Simulation summary

HSE06 hybrid DFT run on SnCd₂Zn₂Te₅ [R3m] finished: calculated E_g = 1.20 eV
WC run on Ag2PS4 [I-42m] finished: atomic volume = 23.1 A^3/atom
DFT (PBEsol) run on CaS2 [Immm] finished: modulus of rigidity (Hill average) = 12.80 GPa, aggregate Young's modulus Y (VRH) = 35.37 GPa, isotropic Poisson ratio (VRH) = 0.381, aggregate compressional wave velocity V_P = 5.113 km s⁻¹, speed of sound (shear waves, polycrystal) = 2.238 km s⁻¹, Debye temperature from elastic constants = 266.3 K
HSE06 hybrid DFT run on RuPdNi₂Si₂ [P4mm] finished: density of electronic states g(E) within roughly 0.2 eV on either side of the Fermi level = 0.205 states/eV per atom, modulus of rigidity (Hill average) = 71.38 GPa, aggregate Young's modulus Y (VRH) = 194.3 GPa, c11 = 264.6 GPa, c12 = 228.8 GPa, c13 = 187.1 GPa